Simulation summary

MnGa2O4 in Fd-3m, at 600 K by r²SCAN+U => phonon frequency below which 50% of the heat is carried 65 cm-1, phonon frequency below which 90% of the heat is carried 215 cm-1
aluminium sulfide (Al2S3) in Cc, No. 9 by r2SCAN => constant-volume specific heat capacity at 298 K 0.693 J g⁻¹ K⁻¹
Sn4TeS3 in Pm, No. 6 by r²SCAN+rVV10 and r²SCAN (remark: signs depend on the cell's orientation) => piezoelectric charge coefficient d11 17.9 pC/N, piezoelectric charge coefficient d12 -2.4 pC/N, piezoelectric charge coefficient d13 -10.2 pC/N, piezoelectric charge coefficient d15 5.8 pC/N, piezoelectric charge coefficient d24 -2.6 pC/N, piezoelectric charge coefficient d26 7.8 pC/N
dicalcium aluminate (Ca2Al2O5) in Fmmm, No. 69, electrons by HSE06 with spin–orbit coupling => Seebeck coefficient (1e+18 cm⁻³ doping, 600 K) -486 μV K⁻¹, Seebeck coefficient (1e+19 cm⁻³ doping, 600 K) -290 μV K⁻¹, Seebeck coefficient (1e+20 cm⁻³ doping, 600 K) -119 μV K⁻¹
cubic barium calcium tungstate, electrons by HSE06 with spin–orbit coupling => Seebeck coefficient (1e+18 cm⁻³ doping, 300 K) -597 μV K⁻¹, Seebeck coefficient (1e+19 cm⁻³ doping, 300 K) -400 μV K⁻¹, Seebeck coefficient (1e+20 cm⁻³ doping, 300 K) -209 μV K⁻¹, Seebeck coefficient (1e+21 cm⁻³ doping, 300 K) -70 μV K⁻¹
ZnIn2Se2S2 in P1, No. 1 by r²SCAN+rVV10 and r²SCAN (remark: signs depend on the cell's orientation) => piezoelectric tensor component e31 -0.04 C/m², piezoelectric tensor component e32 0.03 C/m², piezoelectric tensor component e33 0.00 C/m², piezoelectric tensor component e34 0.00 C/m², piezoelectric tensor component e35 -0.03 C/m², piezoelectric tensor component e36 0.29 C/m²
BaNb4O11 in P6_322, No. 182 by r2SCAN (remark: has imaginary modes) => wavenumber of the most imaginary phonon mode -37 cm-1, phonon cutoff frequency 870 cm-1
Cu2GaBSe4 in I-4, No. 82, at T = 600 K by r2SCAN => frequency at 50% cumulative lattice thermal conductivity for 100 nm grains 46 cm-1, frequency at 90% cumulative lattice thermal conductivity for 100 nm grains 91 cm-1
Sc4Se5S in C2/m, No. 12, at T = 600 K by r2SCAN => lattice contribution to the thermal conductivity 1.8 W m-1 K-1, isotope-pure lattice thermal conductivity (LTC) 1.8 W m-1 K-1, lattice contribution to the thermal conductivity with 100 nm grains 1.4 W m-1 K-1, lattice heat diffusivity 1.0 mm²/s, constant-volume volumetric heat capacity ρc_v 1.71 MJ/(m³ K), C_v-weighted anharmonic phonon linewidth as % of frequency 4.6
ErAgS2 in I4_1md, No. 109 by r2SCAN => electronic dielectric constant 6.88, refractive index 2.62, refractive index anisotropy (Δn) 0.128, normal-incidence reflectivity from ε_∞ 0.201, optical polarizability 13.6 Å³ per formula unit, highest infrared-active longitudinal optical mode frequency 325 cm-1
WMo2S6 in P-6m2, No. 187 by r²SCAN and r²SCAN+rVV10 => static relative permittivity 11
VCo2Ni in R-3m, No. 166 by r2SCAN => percentage lattice strain Δa/a at 1% volume dilatation 0.31, percent change in lattice parameter c per 1% change in volume 0.39
Ta2O5 in C2/m, holes by r²SCAN with spin–orbit coupling => Seebeck coefficient (1e+18 cm⁻³ doping, 600 K) 752 μV K⁻¹, Seebeck coefficient (1e+19 cm⁻³ doping, 600 K) 554 μV K⁻¹, Seebeck coefficient (1e+20 cm⁻³ doping, 600 K) 357 μV K⁻¹, Seebeck coefficient (1e+21 cm⁻³ doping, 600 K) 172 μV K⁻¹
NZP-type sodium zirconium arsenate by r2SCAN => centroid of the Na-projected phonon DOS 142 cm-1, centroid of the Zr-projected phonon DOS 231 cm-1, centroid of the As-projected phonon DOS 344 cm-1, centroid of the O-projected phonon DOS 449 cm-1
NaAlO2 in P41212 by r2SCAN => 11 component of the elastic stiffness tensor in Voigt notation 109 GPa, 12 component of the elastic stiffness tensor in Voigt notation 51.5 GPa, 13 component of the elastic stiffness tensor in Voigt notation 83.5 GPa, 33 component of the elastic stiffness tensor in Voigt notation 169 GPa, 44 component of the elastic stiffness tensor in Voigt notation 68.1 GPa, 66 component of the elastic stiffness tensor in Voigt notation 41.6 GPa
CaHfV2O8 in I-4m2, No. 119 by r2SCAN (remark: signs depend on the cell's orientation) => piezoelectric tensor component e15 0.01 C/m², piezoelectric tensor component e31 -0.22 C/m²